Computed values

formula & space group & case & observed & theory & remark & result \\
\hline
PdCoNi$_6$ & R$\bar{3}$m & at 10 GPa & - & PET-OMat-S (machine-learned potential) & - & mean atomic volume 11.0 Å³ per atom \\
Ta$_3$Cr$_3$Ga$_5$ & P6$_3$/mmc & - & - & PBE & - & mean atomic volume 16.0 Å³ per atom \\
AuCu3-type ScIn$_3$ & Pm$\bar{3}$m & [111] axis strained uniaxially by -2.4% & - & PBEsol & - & density of states within about 0.2 eV of the Fermi energy 0.499 states/eV per atom; ΔE vs. the undeformed cell 3.740 meV atom⁻¹; uniaxial stress (+ tensile, − compressive) -2.101 GPa \\
Ga$_2$PSb & P$\bar{4}$m2 & +3% biaxial strain in (001), no Poisson relaxation & - & HSEsol & - & computed lowest direct bandgap 0.636 eV \\
Na$_2$CoSnO$_4$ & Pc & - & - & PBE+U & - & lattice parameter a 5.563 angstrom; cell length b 5.948 angstrom; length of lattice vector c 9.216 angstrom; β (conventional cell) 126.9 deg \\
Na3Cr3GeO8 & P2/m & - & - & PBEsol & - & mean atomic volume 10.7 Å³ per atom \\
TiNbMo$_2$ & Imm2 & +2.4% biaxial strain parallel to (001) & - & PBEsol & - & mean atomic volume 16.2 Å³ per atom \\
YIn$_2$N$_3$ & P$\bar{3}$m1 & - & - & PBEsol0 & - & computed lowest direct bandgap 2.394 eV \\
LaScAl$_2$O$_6$ & P4/mmm & at 5 GPa & - & PBE & - & reciprocal of the direction-averaged inverse hole effective mass 0.844 m_0 \\
WReCo2P2 & Pmn21 & - & - & LDA & - & computed bandgap 0.00 eV \\
SnPb$_3$S$_4$ & Pm$\bar{3}$m & - & - & LDA & without LO-TO splitting & ω$_{max}$(Γ) 138 cm-1 \\
K4SbVO6 & P3 & - & - & r2SCAN & - & mean atomic volume 16.9 Å³ per atom \\
MgZnSe2 & P3m1 & +0.8% biaxial strain in the (0001) plane & - & PET-MAD-S 1.6 (machine-learned potential) & - & lowest q = 0 optical phonon frequency ν$_{opt}$ (minus sign if imaginary) 57.20 cm-1 \\
CuGaSSe & Cc & -0.75% biaxial strain in the (001) plane & unstrained CuGaSSe (I-42d): optical gap 1.92 eV (temperature not clearly stated, probably 77 K, absorption) & PBE+D4 & - & computed bandgap 0.31 eV \\
GeSb$_2$Te$_4$ (GST-124) & I$\bar{4}$m2 & - & GeSb2Te4 (phase not stated): formation enthalpy -92 kJ/mol & r2SCAN & - & enthalpy of formation 0.01 eV/atom \\
HfZrTi$_2$O$_8$ & C222 & +1% biaxial strain parallel to (100) & - & r2SCAN & - & computed lowest direct bandgap 2.666 eV \\
TiCd$_2$ & P6$_3$/mmc & - & - & SevenNet-l3i5 (machine-learned potential) & - & C11 94.72 GPa; C12 50.72 GPa; C13 32.67 GPa; C33 67.83 GPa; C44 -0.45 GPa \\
WMoSeTe$_3$ & P3m1 & -2% biaxial strain parallel to (0001) & - & rev-vdW-DF2 & - & lattice parameter a 3.408 angstrom; length of lattice vector c 13.95 angstrom; crystallographic density D$_x$ 8.780 g/cc; average nearest-neighbor distance 2.663 angstrom; shortest Se–neighbor distance in the first coordination shell 2.552 angstrom; maximum distance from Se to its first-shell neighbors 2.552 angstrom \\
Nb$_2$CN & Fd$\bar{3}$m & - & - & PBEsol & - & density of states within about 0.4 eV of the Fermi energy 0.360 states/eV per atom; total energy with respect to the R$\bar{3}$m-ordered phase 3.738 meV atom⁻¹ \\
ZnO & P63/mmc & - & - & PBE+D3(BJ) & - & ΔE relative to the ZB phase 259.1 meV atom⁻¹ \\
BaSb2O6 & P-31m & -2.4% biaxial strain in the (11-20) plane & - & PBEsol & - & ε$_s$ 9.6 \\
Sr2HfZrO6 & I4/m & +0.8% biaxial strain in the (001) plane & - & HSE06 & - & computed bandgap 5.45 eV \\
Ba$_2$ZnWO$_6$ (barium zinc tungstate) & Fm$\bar{3}$m & uniaxially strained by +2.4% along [110], zero transverse strain & - & PBEsol & doubtful & reciprocal of the direction-averaged inverse hole effective mass 0.813 m_0 \\
AlGa$_3$N$_3$As & Cm & - & - & MACE-MPA-0 (machine-learned potential) & - & mean atomic volume 13.9 Å³ per atom \\
BiSbSeTe$_2$ & R3m & at 1.5 GPa & - & PBE+D3(BJ) & - & volume change -3.333 % \\
Sc$_3$CoC$_4$ & Immm & [100] axis strained uniaxially by -2% & - & r2SCAN & - & density of states within about 0.2 eV of the Fermi energy 0.351 states/eV per atom; ΔE vs. the undeformed cell 3.859 meV atom⁻¹; uniaxial stress (+ tensile, − compressive) -5.334 GPa \\
HfCd & P4/nmm & - & - & LAK & - & mean atomic volume 22.7 Å³ per atom \\
MgPbO$_2$ & P4mm & - & - & rev-vdW-DF2 & - & B$_0$ 33 GPa \\
cubic barium titanium oxide & - & - & Young's modulus 120 GPa (cubic, ceramic, above Tc), C11 214 GPa (cubic), C12 140 GPa (cubic), C44 119 GPa (cubic); BaTiO3 (P4mm): shear modulus 37 GPa (298 K) & PBEsol & - & shear modulus (VRH average) 116.5 GPa; Young's modulus (Voigt–Reuss–Hill average) 287.1 GPa; C11 314.7 GPa; C12 110.5 GPa; C44 127.2 GPa \\
NbWSi$_4$ & C2/m & +1.5% biaxial strain parallel to (100) & - & PBE & - & maximum distance from Si to its first-shell neighbors 2.743 angstrom; out-of-plane strain ε$_⊥$ for the (100) orientation -0.576 % \\
SnWO$_5$ & Cc & [010] axis strained uniaxially by -3% & - & TPSS & doubtful & reciprocal of the direction-averaged inverse hole effective mass 7.561 m_0 \\
Co$_2$NiSi$_6$ & P$\bar{3}$m1 & at 4 GPa & - & optB88-vdW & - & mean atomic volume 12.7 Å³ per atom \\